At the r2SCAN meta-GGA level, CsY$_6$Au$_{14}$ in P4/mmm shows a shear modulus G of 27 GPa and a Young's modulus of elasticity of 71 GPa.

According to HSE06 hybrid DFT, Ga$_4$As$_2$O$_9$ in Pbam has a theoretical band gap of 4.86 eV.

According to r2SCAN+U, Ag$_2$Ni$_2$Mo$_3$O$_{12}$ in P2$_1$2$_1$2$_1$ (remark: the magnetic order is undecided) has a total magnetic moment per atom of 0.00 μ_B/atom.

According to r2SCAN+rVV10, Ge$_3$Ir$_2$Te$_3$ in R$\bar{3}$ has a total magnetic moment per atom of 0.00 μ_B/atom.

At the r2SCAN meta-GGA level, a (101)-oriented surface of In$_2$TiO$_5$ in Pnma shows a surface energy σ of 0.93 J m-2.

According to r2SCAN meta-GGA, Zr$_3$Ge$_2$C$_2$ in P$\bar{3}$m1 has a formation enthalpy of -0.75 eV atom⁻¹.

At the r2SCAN meta-GGA level, a (210)-oriented surface of BaFeO$_4$ in Pnma shows an ionization potential (IP) of 6.47 eV.

According to r2SCAN meta-GGA, Ta$_{27}$C$_{26}$O in Fm$\bar{3}$m (spin-restricted) has a density of 14.41 g cm⁻³, a cohesive energy E$_c$ of 8.43 eV atom⁻¹ and a density of states at the Fermi level of 0.262 per eV per atom.

At the a fit to the RPA's screening (on r2SCAN's bands) level, Ba$_8$O(O$_2$)$_7$ in P4/nmm shows a screening parameter μ of 1.37 Å⁻¹.

According to r2SCAN meta-GGA, CuP$_{15}$ in P$\bar{1}$ has an atomic volume of 21.4 Å3/atom.

At the r2SCAN meta-GGA level, CeBiHf10O24 in P1 (no spin) shows a density of 9.66 g cm⁻³ and a cohesive energy E$_c$ of 7.36 eV atom⁻¹.

At the DD-r2SCANH with spin-orbit coupling level, Sr3TeSe2 in P-3m1 shows a theoretical band gap of 2.92 eV.

At the r2SCAN+rVV10 level, Sr8PtBi5 in I-4 shows an average vacancy-set energy of 0.87 eV.

According to r2SCAN meta-GGA, Hf3Ti in P-6m2 has a density of 11.48 g cm⁻³, a decomposition energy (negative if stable) of 45 meV atom⁻¹, a cohesive energy E$_c$ of 5.95 eV atom⁻¹ and a density of states at the Fermi level of 0.67 per eV per atom.

At the r2SCAN+rVV10 level, La$_5$Ni$_2$Ga$_2$Si$_4$ClF in R3m shows a theoretical band gap of 0.00 eV.

According to r2SCAN+rVV10, Mg$_{18}$GeSe$_6$S$_{13}$ in R$\bar{3}$ has an incompressibility of 76 GPa.